Task: estimate the r2SCAN+rVV10 result for Pd4Ag2Hg4Cd3S4 [P-4m2].
Answer: ρ 9.19 g/cc, cohesive energy 2.83 eV atom⁻¹ and D(EF) 0.269 per eV per atom

Q: What does r2SCAN give for CoTi2WN5 [Cm]?
A: The maximum local moment m_max is 1.90 μB, the μ0M is 0.00 T and the min(E_non-FM) − EFM is -22 meV per magnetic atom.

Q: What does r2SCAN give for Cu2Al2O5 [P-1]?
A: The maximum local moment m_max is 0.61 μB, the μ0M is 0.00 T and the min(E_non-FM) − EFM is -60 meV per magnetic atom.

Q: What does r2SCAN give for tetragonal Be3 Co1 Pt4 [P4/mmm]?
A: The formation energy from the elements is -0.63 eV atom⁻¹.

Task: estimate the r2SCAN, harmonic result for CsCl-type TiFe.
Answer: lowest optical phonon frequency ω_opt(Γ) in r2SCAN (< 0 if imaginary) 259 1/cm, max. phonon frequency at q = 0 (r2SCAN, without NAC) 259 1/cm, ω_min at cell-doubling q-points (r2SCAN, negative if imaginary) 167 1/cm, softest unstable phonon frequency calculated with the r2SCAN functional (negative, or 0 if there is none) 0 1/cm, highest lattice vibrational frequency from the r2SCAN meta-GGA 401 1/cm and phonon DOS centroid (r2SCAN) 249 1/cm

Task: estimate the PBEsol+DMFT at 600 K, paramagnetic result for brownmillerite-type La₂Co₂O₅ (double counting: following, kelvin: 600).
Answer: paramagnetic bandgap Eg calculated with DMFT 2.6 eV, maximum persistent local magnetic moment along one axis in the paramagnetic state (DMFT) 2.90 μB and largest instantaneous local magnetic moment along one axis from DMFT 2.88 μB

Q: What does PBEsol+DMFT at 600 K with a fixed double counting give for alpha-MoGe₂?
A: The smaller of the magnetic-ion shares of the valence and conduction band edge states in DMFT, taken as 0 when no gap exists or a wide band sets it is 0.00 %.

Q: What does r2SCAN give for orthorhombic Mo1 N4 Sc4 [Cmcm]?
A: The total magnetic moment per atom is 0.00 Bohr magnetons per atom.

Q: What does r2SCAN+rVV10 give for Al5BiP4 [Pmm2]?
A: The ρ is 3.64 g/cc, the energy above the lowest-energy combination of other phases is 45 meV per atom, the cohesive energy is 4.08 eV atom⁻¹ and the D(EF) is 0.09 per eV per atom.

Q: What does HSE06 give for orthorhombic S4 Sc2 Yb1 [Pnma]?
A: The calculated VBM–CBM gap is 0.87 eV.

Task: estimate the r2SCAN result for monoclinic Cs2 Ge1 Te4 Tl1 [C2].
Answer: ρ 5.27 g/cc, energy above the lowest-energy combination of other phases 31 meV per atom and cohesive energy 2.72 eV atom⁻¹

Task: estimate the r2SCAN result for cubic ordered ScGa₀.₅Al₀.₅ [Fm-3m].
Answer: G-modulus 40 GPa and Young modulus 104 GPa

Task: estimate the r2SCAN+U result for monoclinic Ge2 O5 Ti2 [P2₁].
Answer: ρ 4.66 g/cc, energy above the lowest-energy combination of other phases 78 meV per atom and D(EF) 0.04 per eV per atom

Task: estimate the r2SCAN result for monoclinic Ge1 Hf1 O6 Zn2 [P2₁/c].
Answer: ρ 6.52 g/cc, energy above the lowest-energy combination of other phases 42 meV per atom and cohesive energy 5.35 eV atom⁻¹

Q: What does r2SCAN give for Au3HSe2O8 [C2/m]?
A: The volume per atom is 17.0 Å³/atom.

Q: What does r2SCAN give for hexagonal Mg2 N6 Nb3 V1 [P6₃/mcm]?
A: The bulk modulus B0 is 250 GPa.